Simulation summary

a free-standing (010) film of 4 cation layers cut from non-polar orthorhombic (Pbcn) HfO2, indexed on a 4.9 × 5.7 × 5.2 Å cell, bare
functional: PBEsol on r2SCAN+rVV10 geometries
remark: not checked against measurements
specific surface energy (mean of both faces): 1.4 J/m²
E − E(bulk monoclinic P21/c): 697.0 meV per cation
energy of the uncleaved crystal above the bulk monoclinic phase (space group P21/c): 133.1 meV per cation
absolute electrostatic potential energy difference between the vacuum regions on either side of the slab: 0.00 eV

M-phase (P21/c) ZrO2 (-101) film with 7 layers of metal ions and vacuum on both sides, pristine surface
functional: r2SCAN on r2SCAN+rVV10 geometries
remark: not checked against measurements
specific surface energy (mean of both faces): 1.5 J/m²
E − E(bulk monoclinic P21/c): 458.6 meV per cation
absolute electrostatic potential energy difference between the vacuum regions on either side of the slab: 0.00 eV

isolated slab with 6 metal-atom layers built from bulk ferroelectric Pca21 Hf0.5Zr0.5O2 in the (100) orientation, polar c axis, alternating Hf and Zr planes, 1×2 supercell, clean surfaces
functional: one-shot HSE06 on r2SCAN+rVV10 orbitals and geometries
remark: not checked against measurements
specific surface energy (mean of both faces): 1.5 J/m²
E − E(bulk monoclinic P21/c): 451.2 meV per cation
energy of the uncleaved crystal above the bulk monoclinic phase (space group P21/c): 66.1 meV per cation